With PBEsol on HSE06 geometries, we obtain for the Ca-Ca pair (Ca_Al–Ca_Al) in wurtzite AlN (space group P63mc) (charge 0, spin 1, about C1 symmetry, nucleus: Al with 4 N at 1.86 to 1.90 Å, 3.81 Å from the atom with the most spin) (remark: the isotropic part lacks core polarization) a ²⁷Al isotropic hyperfine coupling constant of -9.09 MHz and a ²⁷Al anisotropic hyperfine constant b (A∥ = a + 2b) of 0.22 MHz.
With PBEsol on HSE06 geometries, we obtain for the vacancy-vacancy pair (V_O–V_O) in θ-Al2O3 (space group C2/m) (charge +1, spin 1/2, on the O site with 3 Al at a mean 1.83 Å and the O site with 3 Al at a mean 1.79 Å, about C1 symmetry, nucleus: Al with 5 O at 1.84 to 1.98 Å, 3.32 Å from the atom with the most spin) (remark: this charge is never the stable one; the isotropic part lacks core polarization) a ²⁷Al isotropic hyperfine coupling constant of 86.7 MHz and a ²⁷Al anisotropic hyperfine constant b (A∥ = a + 2b) of 7.47 MHz.